Calculated properties

* (101̄0) facet of LaCl₃, top La atom (originally bonded to 8 Cl) carrying 3 HCOO (the surface has 3 Cl fewer), 1.96 nm² cell: r²SCAN+rVV10 Bader charge of the La atom 2.23 e, total Bader charge of the ligands -2.25 e, displacement of the La atom away from the surface 0.02 Å, smallest bond length linking the lanthanum atom to the surface 2.92 Å, remaining back-bond count of the La atom to the surface 5